Calculated properties

tetragonal BaAgPS4 (I-4) by r2SCAN meta-GGA (remark: doubtful: it relaxed to a cell whose proportions differ from the given one's by over 8%) -> formation enthalpy -0.9 eV per atom
trigonal Ti2WS2Se4 (P3m1) by SOGGA11 (remark: doubtful: it includes the strain energy of another functional's geometry) -> formation enthalpy -0.9 eV per atom
orthorhombic ordered Sc0.2Al0.8N (Immm) by r2SCAN meta-GGA -> formation enthalpy -1.6 eV per atom
orthorhombic Ti5In3 (Cmmm) by DFT (PBEsol) -> formation enthalpy -0.2 eV per atom
rhombohedral Mg4RhHg2Ag (R-3m) by SCAN+rVV10 (remark: doubtful: it includes the strain energy of another functional's geometry) -> formation enthalpy -0.4 eV per atom
MgY2Pd3 (P4/mmm) by DFT-LDA -> formation enthalpy -0.8 eV per atom
Os3Ge (P63/mmc) by r2SCAN meta-GGA -> formation enthalpy 0.6 eV per atom
hexagonal InBi (P-6m2) by HSE06 hybrid DFT (remark: doubtful: it relaxed to a cell whose proportions differ from the given one's by over 8%) -> formation enthalpy 0.1 eV per atom
cubic YAgCuGa (F-43m) by DFT (PBEsol) -> formation enthalpy -0.3 eV per atom
cubic MnPd2Li (Fm-3m) by RPA@PBEsol (remark: doubtful: it includes the strain energy of another functional's geometry) -> formation enthalpy -0.4 eV per atom
Ta3W2CN4 (P3m1) by r2SCAN+SOC -> formation enthalpy -0.8 eV per atom
rhombohedral Mg2NiPdO6 (R3) by DFT (PBEsol) -> formation enthalpy -1.5 eV per atom
Nb6C3N (R3) by r2SCAN-L (remark: doubtful: it includes the strain energy of another functional's geometry) -> formation enthalpy -0.7 eV per atom
hexagonal HgSe (P63/mmc) by RPA@r2SCAN -> formation enthalpy -0.1 eV per atom [expt.: HgSe (sphalerite, F-43m): formation enthalpy = -59.413 kJ/mol (298 K)]
hexagonal LaGaSn (P6/mmm) by DFT (PBEsol) -> formation enthalpy -0.6 eV per atom
VCu3 (P63/mmc) by r2SCAN meta-GGA -> formation enthalpy 0.1 eV per atom